Within r²SCAN+rVV10, cubic GePb in F-43m is found to have a formation energy from the elements of 0.27 eV/atom. Within PBE, orthorhombic CdO4SnZn in Pmc21 is found to have a formation energy from the elements of -1.36 eV/atom. tetragonal Al3AsP2 in I-4m2 was studied in optB88-vdW (remark: doubtful: it includes the strain energy of another functional's geometry), where its formation energy from the elements equals -0.69 eV/atom. Within SevenNet-0 (machine-learned potential), trigonal As2GaIn3Sb2 in P3m1 is found to have a formation energy from the elements of -0.16 eV/atom. tetragonal Al7LaN8 in P4/mmm was studied in MS2 (remark: doubtful: it includes the strain energy of another functional's geometry), where its formation energy from the elements equals -1.01 eV/atom. Within PBE, trigonal ordered Ge0.25Si0.75O2 in P312 (P312 ordering, 38% unlike pairs) (remark: doubtful: it includes the strain energy of another functional's geometry) is found to have a formation energy from the elements of -2.49 eV/atom. tetragonal Ca2InO6Sb in P4/mmm was studied in PBEsol, where its formation energy from the elements equals -2.06 eV/atom. Within PBE, Ca4SbNbS8 in C2/m is found to have a formation energy from the elements of -1.29 eV/atom. Measurements on HfN (B1, Fm-3m) find a formation enthalpy of -88.2 kcal/mol, or -1.91 eV/atom (298 K). Within PET-OMat-S (machine-learned potential), WC-type hafnium nitride is found to have a formation energy from the elements of -1.45 eV/atom. Within PET-MAD-S 1.6 (machine-learned potential), rhombohedral C2GaV in R3m is found to have a formation energy from the elements of 0.26 eV/atom. monoclinic ordered Al0.5In0.5N in P2/m (P2/m ordering, 56% unlike pairs) was studied in PET-OMAD-S (machine-learned potential), where its formation energy from the elements equals -0.46 eV/atom. ilmenite-type SnTiO3 in R-3 was studied in r²SCAN+rVV10 (remark: doubtful: it includes the strain energy of another functional's geometry), where its formation energy from the elements equals -2.62 eV/atom. monoclinic S4SnV in P2/m was studied in PBE (remark: not the ground state; doubtful: it includes the strain energy of another functional's geometry), where its formation energy from the elements equals -0.52 eV/atom. Within vdW-DF2, monoclinic CrMoO3S3 in Pm is found to have a formation energy from the elements of -1.34 eV/atom. SrTiN2 in P4/nmm was studied in PBE+D2, where its formation energy from the elements equals -1.57 eV/atom. Within PBE, tetragonal F2LuN2Sb in P-4m2 is found to have a formation energy from the elements of -1.58 eV/atom. Within r2SCAN, tetragonal BiMgReSb in I4/mmm (remark: doubtful: it includes the strain energy of another functional's geometry) is found to have a formation energy from the elements of 0.42 eV/atom. Within RPBE, orthorhombic ordered In0.75Ga0.25Sb in Pmm2 is found to have a formation energy from the elements of -0.17 eV/atom. Within PBE, trigonal As5K3O9 in P31m is found to have a formation energy from the elements of -1.44 eV/atom. monoclinic Al2C2Ca in P2/m was studied in PBEsol, where its formation energy from the elements equals 0.20 eV/atom. Within LDA, rhombohedral Ge2O6TiZr in R3m (remark: doubtful: it includes the strain energy of another functional's geometry) is found to have a formation energy from the elements of -2.64 eV/atom. Nb2TiVO8 in Pmmm was studied in AM05 (remark: doubtful: it includes the strain energy of another functional's geometry), where its formation energy from the elements equals -2.56 eV/atom. Within PBEsol, trigonal Al2GaIn3P6 in P3m1 is found to have a formation energy from the elements of -0.33 eV/atom. hexagonal Fe7Mn in P-6m2 was studied in MACE-MPA-0 (machine-learned potential), where its formation energy from the elements equals 0.08 eV/atom.